Calculated properties

[r2SCAN+rVV10] ZnF2 (110) surface, ligand transfer F* + Sn(acac)2 → acac* + SnF(acac), which hands acac to a top Zn atom (originally bonded to 5 F), 1.65 nm² cell: ZPE correction to E_ads before reaction = -0.01 eV, zero-point vibrational energy correction to the overall reaction energy, separated reactants to separated products = -0.01 eV
[HSE06-D3(BJ)//r2SCAN+rVV10] otherwise H-covered 4H-SiC(11-20), reaction SiH2Cl* + H* → SiH2* + HCl(g) (elimination from an adsorbed fragment; the group's Cl leaves with the other site's H) at two bonded surface atoms (Si-SiH2Cl and C-H), 1.07 nm² cell (remark: its k-points omit Γ, so the gap may be too wide; the reference surface relaxed to a lower form): computed energy gap of the unreacted thin slab including surface states = 4.52 eV, E_HOMO − E_vac of the slab before the reaction step = -6.35 eV, pre-reaction slab LUMO (vs. vacuum) = -1.83 eV, computed band gap of the thin slab at the transition state (surface states included) = 4.09 eV, computed electronic gap of the thin slab model with its surface states following the reaction and release of any volatile product = 3.99 eV, vacuum-referenced highest occupied level of the reacted slab once any volatile product has desorbed = -5.66 eV
[a mean-field microkinetic model on RPBE//rev-vdW-DF2 (worse than guessing on published processes)] thermal ALD of RuAl on Al/Ru-terminated RuAl(110) from Ru(tmm)(CO)3, then Al(C2H5)3, doses: 10 Pa for 2 s then 100 Pa for 10 s, with 5 s purges, tmm: trimethylenemethane (remark: this model missed its lab check; the model has no sink for the precursor's carbon, so any that stays limits growth; no growth of RuAl, with solid C favoured; that may be false, as this functional puts deposition too far uphill): net number of Al atoms deposited per unit area per cycle at 100 °C = 0.0055 atoms/nm², net number of Ru atoms deposited per unit area per cycle at 100 °C = 0.00 atoms/nm², net number of Al atoms deposited per unit area per cycle at 200 °C = 0.00 atoms/nm², net number of Ru atoms deposited per unit area per cycle at 200 °C = 0.00 atoms/nm², net number of Al atoms deposited per unit area per cycle at 300 °C = 0.00 atoms/nm², net number of Ru atoms deposited per unit area per cycle at 300 °C = 0.00 atoms/nm²
[r2SCAN meta-GGA] anatase TiO2 (I41/amd), Al on Ti's site next to Y on Ti's site, charge 0 (remark: such values missed their lab check): initial-state O 1s core-level binding energy shift relative to the pristine crystal for an atom 0.8 Å from the defect center = 2.22 eV, initial-state O 1s core-level binding energy shift relative to the pristine crystal for an atom 2.2 Å from the defect center = 2.08 eV, initial-state contribution to the O 1s XPS binding-energy shift from the pristine crystal, averaged over 3 atoms 2.6 Å from the defect centre = -0.26 eV, initial-state contribution to the O 1s XPS binding-energy shift from the pristine crystal, averaged over 2 atoms 2.9 Å from the defect centre = -0.24 eV, initial-state O 1s core-level binding energy shift relative to the pristine crystal for an atom 3.0 Å from the defect center = -0.30 eV, initial-state O 1s core-level binding energy shift relative to the pristine crystal for an atom 3.1 Å from the defect center = -0.12 eV
[r2SCAN meta-GGA] a-InGaZnO4 at a low density of 4.75 g/cm³, O vacancy with one H 3.1 Å away (charge 0; as H on metal; the missing O was bonded to 1 In, 1 Ga and 1 Zn; the metals nearest to the vacant site are In at 1.7 Å, Zn at 2.2 Å, Zn at 3.2 Å, In at 3.4 Å and Ga at 3.4 Å) (remark: not checked against measurements; a learned potential made the glass; this form is never the stable one in HSE06): root-mean-square width of the entire electron spin resonance spectrum arising from indium, gallium and hydrogen hyperfine interactions = 568.4 mT, overall ESR hyperfine broadening from In, Ga and H nuclei (standard deviation σ, single dominant nucleus excluded) = 14.6 mT, fractional spin participation ratio in a supercell of approximately 170 atoms = 0.025
[PBEsol on HSE06 geometries] alpha-Al2O3 (R-3c), Ga on Al's site next to interstitial Cu, charge +2, spin 1/2, about C1 symmetry, nucleus: Al with 6 O at 1.81 to 2.00 Å and 1 Cu at 2.24 Å, 2.24 Å from the atom with the most spin (remark: the isotropic part lacks core polarization): isotropic component of the aluminum-27 hyperfine interaction = -5.75 MHz, axial part b of the aluminum-27 hyperfine interaction (A∥ = A_iso + 2b) = 0.76 MHz
[rev-vdW-DF2//r2SCAN+rVV10] SnF4 (001) surface, reaction SnH2* + F* + SiH4(g) → SnH3* + SiH3F(g) at a top Sn atom (originally bonded to 6 F), 1.65 nm² cell (remark: not checked against measurements; a state may be metastable): ΔE_rxn for the ligand-uptake step = -0.15 eV
[HSE06 hybrid DFT] monoclinic hafnium oxide, Lu-for-Hf substitution adjacent to an Y-for-Hf substitution, charge -1, spin 1/2, about C1 symmetry, nucleus: O with 1 Hf at 2.10 Å, 1 Lu at 2.24 Å and 1 Y at 2.34 Å, with the most spin (remark: this charge is never the stable one): p-projected spin magnetization within the atom's PAW sphere = 0.658 electrons
[DLPNO-CCSD(T)/CBS//B3LYP-D4 plus ωB97M-V/SMD solvation with no outer waters and a literature proton hydration energy] ionization equilibrium [Pt(C3H3O4)(H2O)3]⁺ ⇌ H⁺ + [Pt(C3H2O4)(H2O)2] + H2O in aqueous media, ligand, in any protonation state: malonate (remark: the same calculation in ωB97M-V/SMD missed its lab check; the method's mean absolute error on like measurements is 4.4 log units; a structure keeps a stray imaginary mode): pK_a at 25 °C = -5.6
[r2SCAN+rVV10 with PBEsol's Born charges and ε∞] rock-salt MgO:Zr,Li with 1 Zr_Mg and 2 Li_Mg in 16 formula units, lowest arrangement found, stress-free, space group Cm, pseudocubic axes a ≤ b ≤ c, single domain at 0 K and fixed strain (remark: not checked against measurements; r2SCAN+rVV10 misses the rise in permittivity seen in real (Be,Mg)O films): secant permittivity along b between ±1 MV/cm = 11.9, ΔP_b from 0 to 1 MV/cm (E ∥ b) = 0.97 μC cm⁻², stored energy density at 1 MV/cm along the b axis = 0.48 J/cm³
[PBEsol on r2SCAN+rVV10 geometries] a shorted capacitor of wurtzite Al0.75Y0.25N (0001) between Zr-ended ZrB2(0001) electrodes, 8 cation planes thick, ordered alloy with zigzag chains of the rarer cation, AlB2-type ZrB2 strained to fit the film, abrupt single-domain model (remark: the same calculation in r2SCAN+rVV10 missed its lab check; the electrode is strained by up to 5.6%; carriers spilled into the film in r2SCAN+rVV10, so barriers and fields reflect a pinned band edge, not the interface; includes any change in the interface's bonding): Φ_n(P away from electrode) − Φ_n(P toward electrode) = -1.93 eV
[optB88-vdW//rev-vdW-DF2] Si2H6 adsorbed on Co/Si-terminated CoSi(100) precovered with 3.2 Me-amd per nm², 1.56 nm² cell, Me-amd: N,N'-dimethylacetamidinate (remark: the same calculation in rev-vdW-DF2 missed its lab check on clean surfaces; it may split as it lands; an adsorbed state may be short-lived; the layer has a lower arrangement that the search missed; the clean surface's cell may differ in width): ΔE_ads relative to the clean surface (positive = weaker adsorption) = 1.25 eV
[HSE06 hybrid DFT] an Al vacancy near the interface of pseudomorphic Al0.5Ga0.5N on GaN(0001), 6.0 Å into the Al0.5Ga0.5N from interface 2, the N face, (000-1), of GaN against Al0.5Ga0.5N, at a site bonded to 4 N (remark: one site in one model; this method missed its lab check): trap energy E_T − E_v in GaN band-edge reference, vertical transition 0 → -1 = 1.85 eV, reorganization energy in the final charge state, q = 0 → -1 = 0.65 eV, trap energy E_T − E_v in GaN band-edge reference, vertical transition -1 → 0 = 0.64 eV, reorganization energy in the final charge state, q = -1 → 0 = 0.56 eV, mass-weighted distortion ΔQ (0/-1) = 1.9 amu^½ Å
[ωB97M-V//r2SCAN+rVV10] glassy AlF3, ligand transfer F* + Sn(acac)2 → acac* + SnF(acac), which hands acac to a top Al atom (originally bonded to 5 F), 1.39 nm² cell (remark: not checked against measurements; one site of one small amorphous model): adsorption energy of the unreacted molecule (negative = exothermic) = -2.36 eV, overall reaction energy, separated reactants to separated products = -0.64 eV, final-state energy before desorption, relative to the separated reactants = -1.38 eV, energy of the desorbed gaseous product relative to its adsorbed state = 0.73 eV
[r2SCAN meta-GGA] hexagonal tungsten carbide (P-6m2), WC-type structure, in shear on (10-11) along [-12-10], other stresses relaxed: volumetric strain at a shear strain of 19.7% = 2.3 %, volumetric strain at a shear strain of 21% = 2.6 %, volumetric strain at a shear strain of 22.8% = 3.3 %, volumetric strain at a shear strain of 24.5% = 3.9 %
[HSE06 on r2SCAN+rVV10 geometries] Cd-substituted ZnO in the layered hexagonal phase, kept flat, with Cd at 8.33% cation-site occupancy, clamped to the wurtzite phase's (0001) plane at -3% biaxial strain, one quasi-random Zn44Cd4O48 cell (remark: not checked against measurements): total energy difference with respect to the wurtzite-phase film = 363.0 meV per formula unit
[ωB97M-V/SMD//B3LYP-D4] the first transition state in the aqueous cleavage of the Si-Si bond of Si(OH)3-SiH2PH2 (a cluster model of phosphorus-doped silicon) by OH⁻, 3 further explicit waters, etchant at 1 mol/L, associative path; at this point: Si-O forms and H transfer: WBI of the Si–Si bond to the leaving group = 0.88, IAO atomic charge at the Si centre = 1.53 e, partial charge on the leaving silicon from intrinsic atomic orbital analysis = 0.29 e, WBI(Si–O, forming) = 0.16
[HISS] an O vacancy with added S near the interface of amorphous SiO2 on amorphous InGaZnO4, 3.3 Å into the amorphous InGaZnO4 from interface 1 (remark: one site in one model; shallow levels aren't counted; the passivant doesn't stay bonded at the defect; includes a wider rearrangement of the stack; a more oxidized form may be more stable): stable charge state q at E_F = E_V (amorphous InGaZnO4) = 6 e, stable charge state at the CBM of amorphous InGaZnO4 = 0.00 e
[PBEsol ΔSCF on HSE06 geometries] m-HfO2(001)/a-SiO2 heterostructure, O atom (bonded to 4 Hf at 2.12 to 2.31 Å; 2.5 Å from the defect's centre; 5.2 Å into the monoclinic HfO2 from the interface) at an O vacancy (charge 0; 5.9 Å into the monoclinic HfO2 from the interface) in a stack (remark: atoms' shifts narrowly missed their lab check; one small model of the interface): O 1s core-electron binding energy (CEBE) minus its mean inside the monoclinic HfO2 without the defect = 0.40 eV, initial-state contribution to the O 1s core-level shift relative to the average line inside defect-free monoclinic HfO2 = 0.48 eV, final-state term of ΔE_B(O 1s) relative to the mean E_B inside defect-free monoclinic HfO2 = -0.08 eV
[r2SCAN meta-GGA] lithium- and hafnium-codoped wurtzite AlN, with 2.08% and 4.17% of cation sites occupied, respectively, stress-free, one quasi-random Al45Hf2LiN48 cell, uniform polarization reversal through the layered hexagonal structure (remark: the same calculation in r2SCAN+rVV10 missed its lab check; real films switch at far lower fields): intrinsic coercive field for forward switching, from the steepest slope of the energy path = 26.4 MV/cm, homogeneous-switching coercive field from the path's steepest slope, backward = 26.3 MV/cm
[transition-state theory on r2SCAN+rVV10] MgAl2O4 glass, one H2 molecule, at one cell's bottleneck, in a ring of 4 Al, 1 Mg and 5 O atoms, centred 1.55 Å from the nearest atom of the undisturbed glass, closest contact H to O 1.89 Å (remark: not checked against measurements; a learned potential made the glass; uncertain by an order of magnitude or more; a real film may be far more permeable): cell-specific log10 permeability (mol/(m s Pa), dilute gas, T = 25 °C) = -46.7, cell-specific log10 permeability (mol/(m s Pa), dilute gas, T = 200 °C) = -34.5, cell-specific log10 permeability (mol/(m s Pa), dilute gas, T = 400 °C) = -28.2
[r2SCAN+rVV10] HCl-adsorbed rutile GeO2(110) (surface density 0.9 HCl nm⁻², no preadsorbed species), reaction HCl(g) → HCl(surface, split or whole), 1.07 nm² cell (remark: not checked against measurements; sensitive to the slab's thickness): avg. reaction energy, zero to current coverage = -1.84 eV
[HSE06 hybrid DFT] complex of one oxygen vacancy and 2 hydrogen atoms near the interface of Al2O3 on GaN(0001), 0.8 Å into the amorphous Al2O3 from interface 1, the Ga face, (0001), of GaN against Al2O3 (remark: one site in one model; a lower structure may be missing; not checked against measurements): reaction energy ΔE of passivation by atom exchange with H2 molecules, for a Fermi level in the middle of the GaN band gap (ΔE < 0 if exothermic) = -0.56 eV
[r2SCAN meta-GGA] Pd on Ru's site in amorphous Ru50Ti50, mean over sites (remark: a learned potential made the glass): Bader charge on the Pd atom = -1.13 e, atoms-in-molecules (AIM) volume of Pd = 19.4 Å^3, local magnetic moment of Pd = 0 μ_B, distance from Pd to its nearest neighbor = 2.55 Å